Computed values

crystal & symmetry & functional & magnetic moment [μB/atom] \\
\hline
Mg₂CrB₆ & P6/mmm, No. 191 & r2SCAN & 0.00 \\
Rb2AsP2 & Fmmm & r2SCAN & 0.00 \\
AgHg₂AsBr₂ & I4̄2d, No. 122 & r2SCAN & 0.00 \\
K₄CaZnO₄ & I222, No. 23 & HSE06 & 0.00 \\
CdZnP₂S₆ & R3, No. 146 & r²SCAN+rVV10 & 0.00 \\
Hg₂BeSnS₄ & I4̄2m, No. 121 & r2SCAN & 0.00 \\
KAuBr2 & I-42m & r²SCAN+rVV10 & 0.00 \\
SrSc₂Se₄ & P2/m, No. 10 & r²SCAN+rVV10 & 0.00 \\
Fe2IrPt & I4/mmm & r2SCAN & 0.00 \\
ScSBr & Cmcm, No. 63 & r2SCAN & 0.00 \\
InAlSb₂ & R3m, No. 160 & r²SCAN+rVV10 & 0.00 \\
CaLa₂H₄O₂ & Imm2, No. 44 & r2SCAN & 0.00 \\
SrCa₂PN & Cc, No. 9 & PBEsol & 0.00 \\
RbNaTa₂O₆ & R3m, No. 160 & r2SCAN & 0.00 \\
LiMg₄AlP₄ & P3m1, No. 156 & r2SCAN & 0.00 \\
barium magnesium carbonate & R3̄, No. 148 & r2SCAN & 0.00 \\
GaAl₂Se₃Br₂ & P3̄m1, No. 164 & r²SCAN+D4 & 0.00 \\
LiCrHf₂N₄ & I4̄m2, No. 119 & r2SCAN & 0.00 \\
PbMgZn₂Te₄ & R3m, No. 160 & r2SCAN & 0.00 \\
ZrICl & P2/m, No. 10 & r²SCAN+rVV10 & 0.00 \\
Mg2NiH4 & P41212 & r2SCAN & 0.00 \\
MoGaGe & I4mm, No. 107 & r2SCAN & 0.00 \\
K2MnBr2F4 & C2/m & r²SCAN+U & 0.00 \\
KMgAs & P4/nmm, No. 129 & r²SCAN+rVV10 & 0.00 \\
ScZnGeP & P4/nmm, No. 129 & PBEsol & 0.00 \\
Li₅Zn₄Si₄ & R3m, No. 160 & r²SCAN+rVV10 & 0.00 \\
half-Heusler LiInSn & - & r2SCAN & 0.00 \\
KSc₃Bi₂Te₂ & R3̄m, No. 166 & PBEsol & 0.00 \\
Ca₂In₃I₇ & Immm, No. 71 & optB86b-vdW & 0.00 \\
Y5Rh3 & P63/mcm & r2SCAN & 0.00 \\
RuRhAs₂ & P2₁/m, No. 11 & r2SCAN & 0.00 \\
HgAl₂Te₄ & I4̄, No. 82 & HSE06 & 0.00 \\